Simulation summary

formula; space group; functional; calculated widest gap in the density of states around EF [eV]; calculated electronic gap between occupied and empty levels [eV]
Mg3CdZn3O7; No. 8; GW (G₀W₀@PBEsol); 2.740; 2.740